NbNiOs [Cmcm] / r2SCAN+rVV10 / formation energy: -0.16 eV/atom
trigonal NaPd$_2$Te$_3$ [P-3m1] / r2SCAN+rVV10 / formation energy: -0.51 eV/atom
CaMgZn [Amm2] / r2SCAN / formation energy: -0.19 eV/atom
tetragonal lead disulfide (PbS$_2$) [P4$_2$/nmc] / HSE06+D3 / formation energy: 0.03 eV/atom
monoclinic C$_2$NbY$_2$ [C2/c] / r2SCAN / formation energy: -0.54 eV/atom
tetragonal Be$_{15}$Cu$_8$Ga$_8$Te$_{32}$Zn [P-4] / HSEsol / formation energy: -0.44 eV/atom
orthorhombic NH4PbI3 [Pnma] / r2SCAN+rVV10 / formation energy: -0.57 eV/atom
tetragonal KMgP [P4/nmm] / r2SCAN+rVV10 / formation energy: -0.82 eV/atom
AgZn3InS5 [P1] / r2SCAN / formation energy: -0.81 eV/atom
Mg3Ag2 [I4/mmm] / r2SCAN+rVV10 / formation energy: -0.16 eV/atom
triclinic F$_{48}$Ga$_7$RuTi$_8$ [P-1] / HSE06 / formation energy: -3.16 eV/atom
monoclinic Al$_9$Mn$_3$Sr [C2/m] / r2SCAN / formation energy: -0.24 eV/atom